DFT results

| crystal | symmetry | system | functional | magnetization M [μB/atom] |
|---|---|---|---|---|
| ordered Rb0.5K0.5CrF4 | #59 | - | PBE+U | 0.0 |
| Ba3FeNb2O9 | #12 | - | PBE+U | 0.3 |
| FeO6SbSr2 | #12 | - | PBE+U | 0.0 |
| Ni2PdPt2 | #44 | in the CoPt2Ni2 lattice | r2SCAN+rVV10 | 0.6 |